According to SCAN, ZrPS (P4/nmm) has a density of states within about 0.2 eV of the Fermi energy of 0.297 states/eV per atom.
According to GGA-PBEsol, L21 MnCo2Ge (P = 7.5 GPa) has a density of states within about 0.2 eV of the Fermi energy of 0.306 states/eV per atom, a Fermi velocity averaged over the Fermi surface of 5.216 10⁵ m/s, a spin polarisation of the electronic states near the Fermi level of 97.09 % and a maximum local spin moment of 2.948 μ_B. In the lab, MnCo2Ge (L21, Fm-3m) at ambient pressure shows an ordered moment of 3.6 μB (for Mn).
According to vdW-DF-cx, Mg3IrAu2 (P4/mmm) has a density of states within about 0.2 eV of the Fermi energy of 0.277 states/eV per atom, a VRH shear modulus G of 48.42 GPa, an aggregate Young's modulus Y (VRH) of 127.1 GPa, a c11 of 159.5 GPa, a c12 of 92.60 GPa and a c13 of 98.79 GPa.
At the BLYP level, MoMn2Si (Fm-3m) shows a density of states within about 0.2 eV of the Fermi energy of 0.598 states/eV per atom and a Fermi velocity averaged over the Fermi surface of 2.081 10⁵ m/s.
According to BLYP, MgHfZn (P4/nmm) has a density of states within about 0.2 eV of the Fermi energy of 0.584 states/eV per atom.
At the HISS level, Ag3CuIn2 (Pm) (+1.5% [001]/[010] shear strain) shows a density of states within about 0.2 eV of the Fermi energy of 0.218 states/eV per atom, a strain energy per atom of 0.503 meV/atom and a shear component of the stress tensor of 0.533 GPa.
At the HSE level, TiNiCuAl (F-43m) (biaxially strained by -0.5% in the (001) plane) shows a density of states within about 0.2 eV of the Fermi energy of 0.325 states/eV per atom, a Fermi velocity averaged over the Fermi surface of 4.319 10⁵ m/s, a strain energy per atom of 0.344 meV/atom and a mean in-plane stress (negative in compression) of -0.833 GPa.
According to WC, chromium monoboride (CrB) (Cmcm) (+2.4% [100]/[010] shear strain) has a density of states within about 0.2 eV of the Fermi energy of 0.673 states/eV per atom and a Fermi velocity averaged over the Fermi surface of 3.386 10⁵ m/s.
According to optB86b-vdW, CoPt8 (I4/mmm) has a density of states within about 0.2 eV of the Fermi energy of 1.417 states/eV per atom, a spin polarisation of the electronic states near the Fermi level of -32.32 % and a maximum local spin moment of 2.063 μ_B.
According to LDA, Zr5TiSn2 (I4/mmm) (+1.5% shear strain between [001] and [110]) has a density of states within about 0.2 eV of the Fermi energy of 1.183 states/eV per atom, a strain energy per atom of 1.031 meV/atom and a shear component of the stress tensor of 1.075 GPa.
At the MS2 level, CaAgGaAl2 (I4mm) shows a density of states within about 0.2 eV of the Fermi energy of 0.348 states/eV per atom.
At the HSE12s level, RhSn2 (I4/mcm) (biaxially strained by +3% in the (110) plane) shows a density of states within about 0.2 eV of the Fermi energy of 0.322 states/eV per atom, a strain energy per atom of 23.33 meV/atom and a mean in-plane stress (negative in compression) of 6.012 GPa.
According to r²SCAN, LaNi3Cu2 (P6/mmm) (biaxially strained by +2.4% in the (0001) plane) has a density of states within about 0.2 eV of the Fermi energy of 0.559 states/eV per atom, a strain energy per atom of 11.83 meV/atom and a mean in-plane stress (negative in compression) of 5.285 GPa.
At the rSCAN level, Ti2MoSb (P4/mmm) shows a density of states within about 0.2 eV of the Fermi energy of 0.744 states/eV per atom and a Fermi velocity averaged over the Fermi surface of 3.419 10⁵ m/s.
According to GGA-PBEsol, platinum monoboride (PtB) (P4/nmm) has a density of states within about 0.2 eV of the Fermi energy of 0.400 states/eV per atom, a direction-averaged Drude plasma frequency of 6.569 eV, an intraband plasma energy for polarisation parallel to the basal plane of 7.285 eV, a c-axis Drude plasma frequency of 4.827 eV, a direction-averaged resistivity scaling figure of merit (ρ0λ) of 8.541 10⁻¹⁶ Ω m² and a (ρλ)_ab of 7.245 10⁻¹⁶ Ω m².
According to GGA-PBEsol, Ba3CoO6 (C2/m) (with the lattice vectors of Ba3IrO6) has a density of states within about 0.2 eV of the Fermi energy of 0.658 states/eV per atom and a spin polarisation of the electronic states near the Fermi level of -97.88 %.
At the optPBE-vdW level, 3R-TaS2 (R3m) (-3% uniaxial strain along [0001]) shows a density of states within about 0.2 eV of the Fermi energy of 0.817 states/eV per atom, a Fermi velocity averaged over the Fermi surface of 2.471 10⁵ m/s, a strain energy per atom of 2.913 meV/atom and a σ (uniaxial, tension positive) of -1.480 GPa.
At the GGA-PBEsol level, ZrRuSe (F-43m) (on the lattice of ZrRuTe) shows a density of states within about 0.2 eV of the Fermi energy of 0.264 states/eV per atom and a Fermi velocity averaged over the Fermi surface of 2.525 10⁵ m/s.
According to GGA-PBEsol, NbRuIr (P63/mmc) has a density of states within about 0.2 eV of the Fermi energy of 0.608 states/eV per atom, a VRH shear modulus G of 101.5 GPa, an aggregate Young's modulus Y (VRH) of 272.6 GPa, a c11 of 502.1 GPa, a c12 of 245.8 GPa and a c13 of 149.1 GPa.
At the GGA-PBEsol level, AgScZr2 (Pmm2) shows a density of states within about 0.2 eV of the Fermi energy of 1.119 states/eV per atom, a Fermi velocity averaged over the Fermi surface of 2.352 10⁵ m/s, a VRH shear modulus G of 37.22 GPa, an aggregate Young's modulus Y (VRH) of 98.30 GPa, a direction-averaged Drude plasma frequency of 3.626 eV and an intraband plasma energy for polarisation parallel to the basal plane of 3.798 eV.
At the BLYP level, Pb2Ge2PAs3 (C2) shows a density of states within about 0.2 eV of the Fermi energy of 0.102 states/eV per atom.
At the r²SCAN level, GaAl3As2Bi2 (P3m1) (with the lattice vectors of GaAl3As2Sb2) shows a density of states within about 0.2 eV of the Fermi energy of 0.035 states/eV per atom.
At the r2SCAN+SOC level, Pd3Sn (Pmmn) shows a density of states within about 0.2 eV of the Fermi energy of 0.367 states/eV per atom.
At the r²SCAN level, TaVWSi6 (Fmm2) shows a density of states within about 0.2 eV of the Fermi energy of 0.284 states/eV per atom.
At the r²SCAN level, La3ZnCd2 (P4/mmm) (with the lattice vectors of La3ZnIn2) shows a density of states within about 0.2 eV of the Fermi energy of 1.067 states/eV per atom, a direction-averaged Drude plasma frequency of 3.457 eV, an intraband plasma energy for polarisation parallel to the basal plane of 3.415 eV, a c-axis Drude plasma frequency of 3.540 eV, a direction-averaged resistivity scaling figure of merit (ρ0λ) of 16.61 10⁻¹⁶ Ω m² and a (ρλ)_ab of 16.43 10⁻¹⁶ Ω m².
At the r²SCAN level, W4Ru3 (R3m) shows a density of states within about 0.2 eV of the Fermi energy of 0.915 states/eV per atom.
At the GGA-PBEsol level, Hf2VCN2 (Imm2) (with the lattice vectors of Hf2TiCN2) shows a density of states within about 0.2 eV of the Fermi energy of 0.489 states/eV per atom, a direction-averaged Drude plasma frequency of 4.615 eV and a direction-averaged resistivity scaling figure of merit (ρ0λ) of 10.46 10⁻¹⁶ Ω m².
According to AM05, SrRh3Ga2 (P6/mmm) (remark: doubtful) has a density of states within about 0.2 eV of the Fermi energy of 0.545 states/eV per atom.
At the WC level, LaTi2InC (P4/mmm) (with the lattice vectors of LaTi2AlC) shows a density of states within about 0.2 eV of the Fermi energy of 0.951 states/eV per atom, a spin polarisation of the electronic states near the Fermi level of 8.39 % and a maximum local spin moment of 0.109 μ_B.
At the GGA-PBEsol level, strontium nitride (Sr3N2) (P-3m1) shows a density of states within about 0.2 eV of the Fermi energy of 0.860 states/eV per atom.
According to r2SCAN+rVV10, YRu2P2 (I4/mmm) has a density of states within about 0.2 eV of the Fermi energy of 0.350 states/eV per atom.
According to LDA, B2 PdCu (P = 16 GPa) has a density of states within about 0.2 eV of the Fermi energy of 0.921 states/eV per atom and a Fermi velocity averaged over the Fermi surface of 3.332 10⁵ m/s.